* Ge-doped polar orthorhombic Hf$_{0.5}$Zr$_{0.5}$O$_2$ (Pca2₁) with Ge on 6.25% of cation sites, (001)-oriented film at 0% biaxial strain, single Hf$_{15}$Zr$_{15}$Ge$_2$O$_{64}$ special quasirandom structure: r²SCAN+rVV10 mean BEC of Ge 4.43 e, mean BEC of Hf 5.24 e, mean BEC of Zr 5.31 e, mean BEC of O -2.61 e